First-principles data

the bond-breaking step that turns adsorbed SiCl2 into adsorbed SiCl plus chlorine adatom on Co/Si-terminated CoSi2(110) was studied in r²SCAN+rVV10//rev-vdW-DF2 (remark: the same calculation in rev-vdW-DF2 missed its lab check), where its activation barrier from the adsorbed reactant equals 0.31 eV and its energy of the transition state relative to the gas-phase reactant equals -2.30 eV.

the reaction HCOOH* → HCOO* + H* on Ir(111) precovered with 1.9 (EtCp) per nm² (1.61 nm² cell) was studied in optB88-vdW//rev-vdW-DF2 (remark: the same calculation in rev-vdW-DF2 missed its lab check on clean surfaces' barriers), where its activation barrier from the adsorbed reactant equals 0.23 eV and its reverse activation barrier from the separately adsorbed products equals 0.73 eV.

Within rev-vdW-DF2, the reaction RuCp2* → Ru(Cp)* + (Cp)* on Ru(10-15) precovered with 8.9 NH per nm² (1.69 nm² of surface per periodic cell) (remark: this method missed its lab check on clean surfaces' barriers) is found to have an activation barrier from the adsorbed reactant of 1.38 eV and an energy of the transition state relative to the gas-phase reactant of 0.55 eV.

acetylacetonate transfer from adsorbed Al(acac) to the Pt(111) surface to leave a bare Al adatom (acac: acetylacetonate) was studied in RPBE//rev-vdW-DF2, where its activation barrier from the adsorbed reactant equals 3.16 eV.

Within RPBE//rev-vdW-DF2, the reaction Ru(EtCp)2* → Ru(cyclo[C(CHCH3)CHCHCHCH])(EtCp)* + H* on Al-terminated RuAl(100) precovered with 2.5 CH3 per nm² (1.61 nm² cell) (remark: the reactant is unbound in this method, so this means little) is found to have an activation barrier from the adsorbed reactant of 1.64 eV.

Within RPBE//rev-vdW-DF2, the elementary reaction cyclo[CCHCHCHCH]_ads → cyclo[CCCHCHCH]_ads + H_ads over Si/Ti-terminated C54-type TiSi2(131) (axis setting a < b < c) is found to have an activation barrier from the adsorbed reactant of 1.13 eV.

the dissociation of adsorbed IrF6 into adsorbed IrF5 and adsorbed F on the Si-terminated (011) surface of IrSi (b < a < c setting) precovered with 7.6 Cl per nm² (1.57 nm² of surface per periodic cell) was studied in rev-vdW-DF2 (remark: this method missed its lab check on clean surfaces' barriers; the barrier may be too high, as the path starts above the reactants' lowest state; the layer rearranges into a higher form than its reference, and a lower one may exist; the saddle is mainly another motion than the bond's breaking), where its activation barrier from the adsorbed reactant equals 0.31 eV.

N loss from adsorbed N2O to give NO* and N* on Rh(111) after preadsorption of 1.9 C5H5 per nm² (1.57 nm² of surface per periodic cell) was studied in optB88-vdW//rev-vdW-DF2 (remark: the same calculation in rev-vdW-DF2 missed its lab check on clean surfaces' barriers), where its activation barrier from the adsorbed reactant equals 0.40 eV, its reverse activation barrier from the separately adsorbed products equals 2.11 eV and its energy of the transition state relative to the gas-phase reactant equals -0.45 eV.

Within r²SCAN+rVV10//rev-vdW-DF2, Co(CO)3(NO)* → Co(CO)3* + NO* over CoSi(100) terminated by Co and Si, CH3 precoverage 5.1 nm⁻² (1.17 nm² of surface per periodic cell) (remark: the same calculation in rev-vdW-DF2 missed its lab check on clean surfaces' barriers; the surface itself rearranges; the layer rearranges into a higher form than its reference, and a lower one may exist; an adsorbed state may be short-lived; the barrier may be too high, as the path starts above the reactants' lowest state; the saddle has no imaginary mode on a rigid slab; the slab's lower magnetic state isn't used; further bonds break past the saddle) is found to have an activation barrier from the adsorbed reactant of 0.72 eV.

the reaction Al(CH3)2Cl* → Al(CH3)2* + Cl* on Al/Ir-terminated IrAl(110) precovered with 9.8 F per nm² (1.02 nm² cell) was studied in optB88-vdW//rev-vdW-DF2 (remark: the same calculation in rev-vdW-DF2 missed its lab check on clean surfaces' barriers; the surface itself rearranges; the layer rearranges into a higher form than its reference, and a lower one may exist; an adsorbed state may be short-lived; it may split as it lands; the layer has a lower arrangement that the search missed; the saddle has no imaginary mode on a rigid slab; the search may have missed a lower arrangement of the layer; may include a further rebuilding of the surface), where its activation barrier from the adsorbed reactant equals 0.04 eV.

Within RPBE//rev-vdW-DF2, the reaction HCN* → CN* + H* on Al-terminated D023-ZrAl3(110) is found to have an activation barrier from the adsorbed reactant of 1.10 eV and an energy of the transition state relative to the gas-phase reactant of -0.02 eV.

Within optB88-vdW//rev-vdW-DF2, the reaction Hf(N(CH3)2)2Cp(NH)* → Hf(N(CH3)2)Cp(NH)* + N(CH3)2* on Hf/N-terminated HfN(100) (remark: the same calculation in rev-vdW-DF2 missed its lab check) is found to have an activation barrier from the adsorbed reactant of 0.48 eV.

Within rev-vdW-DF2, the reaction Zr(MeCp)2* → Zr(MeCp)* + (MeCp)* on Si-terminated ZrSi2(021) (axes c < a < b) (remark: this method missed its lab check; DFT didn't follow the whole path) is found to have an activation barrier from the adsorbed reactant of 1.17 eV.

Within r²SCAN+rVV10//rev-vdW-DF2, the reaction Ni(iPr-amd)2* → Ni(CH3CH(CH3)NC(CH3)NC(CH3)CH3)(iPr-amd)* + H* on Al/Ni-terminated NiAl(110) precovered with 21.9 Ni per nm² (1.64 nm² cell, iPr-amd: N,N'-diisopropylacetamidinate) (remark: the same calculation in rev-vdW-DF2 missed its lab check on clean surfaces' barriers; may include the slab's own magnetism; the program warned about an electronic state) is found to have an activation barrier from the adsorbed reactant of 1.28 eV and an energy of the transition state relative to the gas-phase reactant of -3.78 eV.

Within rev-vdW-DF2, the dissociation of adsorbed N2H4 into 2 adsorbed NH2 on Mo(110) with 4.5 preadsorbed N(CH3)2 per nm² (1.12 nm² of surface per periodic cell) (remark: this method missed its lab check on clean surfaces' barriers; the layer rearranges into a higher form than its reference, and a lower one may exist; the barrier may be too high, as the path starts above the reactants' lowest state) is found to have an activation barrier from the adsorbed reactant of 0.83 eV and a reverse activation barrier from the separately adsorbed products of 3.72 eV.

the elementary reaction AlCpCl2* → AlCl2* + (Cp)* at the Al/Co-terminated (110) face of CoAl was studied in rev-vdW-DF2 (remark: this method missed its lab check; an adsorbate's ring lies on the surface, and has nearly left its metal), where its activation barrier from the adsorbed reactant equals 0.64 eV.